Calculated properties

| compound | symmetry | functional | magnetic moment [μB per atom] |
|---|---|---|---|
| Ti-Pd compound Ti7Pd | I4/mmm | DFT-r2SCAN | 0.00 |
| potassium calcium uranium sulfide K3Ca2US6 | C2/m | r²SCAN+rVV10 | 0.08 |
| lead copper fluoride PbCu2F6 | C2/m | r²SCAN+U | 0.00 |
| Ca2CrRhO6 | P21/c | r²SCAN+U | 0.10 |
| barium indium zirconium sulfide Ba2InZrS5 | Cmc21 | r²SCAN+rVV10 | 0.00 |
| sodium thorium cobalt hydride NaThCoH6 | F-43m | DFT-r2SCAN | 0.00 |
| FeIr2 | I4/mmm | DFT-r2SCAN | 0.00 |
| ZrMnGe | P4/nmm | DFT-r2SCAN | 1.18 |
| cobalt vanadium selenide CoVSe2 | P-4m2 | r²SCAN+rVV10 | 0.00 |
| Sc4Mn3Al16 | P4/mmm | DFT-r2SCAN | 0.00 |
| Y-Ti-Ir compound YTiIr | P4/nmm | DFT-r2SCAN | 0.00 |
| lithium uranium sulfide Li7US6 | R3 | DFT-r2SCAN | 0.00 |
| CdFe2I6Cl2 | P-3 | r²SCAN+U+rVV10 | 0.00 |
| Tl2InPuBr8 | P2/m | r²SCAN+rVV10 | 0.42 |
| Ca-Ni-Pd compound Ca3NiPd8 | R-3m | DFT-r2SCAN | 0.00 |
| palladium vanadium telluride Pd3VTe8 | C2/m | r²SCAN+rVV10 | 0.00 |
| rubidium nickel palladium fluoride Rb2Ni3PdF12 | R-3m | r²SCAN+U | 0.11 |
| TiV5Fe6 | Cmmm | DFT-r2SCAN | 0.36 |
| sodium thallium calcium oxide Na3Tl2CaO6 | C2/m | DFT-r2SCAN | 0.08 |
| lanthanum cobalt aluminum germanide La3CoAl3Ge2 | P-62m | DFT-r2SCAN | 0.00 |
| Y-Ir-In compound Y3IrIn | Fmmm | DFT-r2SCAN | 0.04 |
| Ti-Ir-Al compound TiIrAl | P63/mmc | DFT-r2SCAN | 0.15 |
| Zr-Fe-Ga compound ZrFe6Ga6 | Immm | DFT-r2SCAN | 1.07 |
| lithium ytterbium polyphosphate | C2/c | DFT-r2SCAN | 0.06 |